Computed values

[r2SCAN meta-GGA] 4H-silicon carbide (P63mc, hexagonal), interstitial carbon paired with a substitutional vanadium impurity at the silicon site, 4H, q = +3, Si site (4 × C at 1.88–1.89 Å) (remark: such values missed their lab check): defect-induced change in the 1s binding energy of one carbon atom 0.9 Å from the center of the defect (initial-state model, relative to the perfect crystal) = 3.83 eV, defect-induced change in the 1s binding energy of one carbon atom 1.5 Å from the center of the defect (initial-state model, relative to the perfect crystal) = 3.11 eV, initial-state C 1s core-level binding energy shift relative to the pristine crystal, averaged over 2 atoms at 2.1 Å from the defect center (lower value of 2 inequivalent site types at that distance) = 1.68 eV, C 1s BE(defective) − BE(pristine), initial state only, single atom, higher-valued of 2 kinds of site at 2.1 Å from the defect centre = 2.29 eV, defect-induced change in the 1s binding energy of one carbon atom 2.9 Å from the center of the defect (initial-state model, relative to the perfect crystal) = 2.57 eV, average change in carbon 1s binding energy from its perfect-crystal value for 2 atoms 3.7 Å from the defect center (initial-state approximation) = 0.97 eV